* HfFeAg4 [F-43m]: AM05 density of states within about 0.4 eV of the Fermi level 1.188 states/eV per atom, spin polarisation near the Fermi level -58.33 %, largest spin moment on one atom 2.811 μB
* MoPdPt [Cmmm, orthorhombic], superlattice, 1/1 stacking: WC density of states within about 0.4 eV of the Fermi level 0.768 states/eV per atom
* TiCo2AsP [P3m1], 3 + 3 superlattice: mBEEF (remark: doubtful: the average over energy may be far from the value at the Fermi level itself, and can even change the other way) density of states within about 0.4 eV of the Fermi level 0.717 states/eV per atom
* PtWSe4 [R-3m], 2 + 2 superlattice: rev-vdW-DF2 density of states within about 0.4 eV of the Fermi level 0.363 states/eV per atom
* Cs2NiRhS4 [P2/c], 2 + 2 superlattice: r2SCAN+rVV10 density of states within about 0.4 eV of the Fermi level 0.281 states/eV per atom, spin polarisation near the Fermi level 91.36 %, largest spin moment on one atom 0.952 μB
* BaSrFe₂Co₂P₄ [C222, orthorhombic], superlattice, 2/2 stacking: DFT (LDA) density of states within about 0.4 eV of the Fermi level 0.560 states/eV per atom
* AuIn₄Sb [R3̄m, rhombohedral]: DFT-HSE06 density of states within about 0.4 eV of the Fermi level 0.366 states/eV per atom
* CoPdPt₆Ge₄ [Pm, monoclinic]: DFT-PBEsol density of states within about 0.4 eV of the Fermi level 0.360 states/eV per atom